compound & system & method & remark & Arrhenius activation energy E$_{a}$,des for desorption of the intact molecule, T = 250 °C [eV] & log10(k$_{des}$/s⁻¹) for molecular desorption at 150 °C & log10(k$_{des}$/s⁻¹) for molecular desorption at 250 °C \\
\hline
amorphous SiO$_{2}$ surface with an OH density of 4.1 nm⁻² & diethylzinc adsorbed on a full inhibitor layer of (dimethylamino)trimethylsilane (bound by SiMe3(NMe2) + H* → SiC3H9* + C2H7N; 2.8 per nm²), 1.45 nm² cell & transition-state theory on HSE06-D3(BJ)//r2SCAN+rVV10 & not checked against measurements; one patch of a glass that a learned potential made; the slab has a lower form; with estimated vibrations & 0.47 & 11.3 & 12.4 \\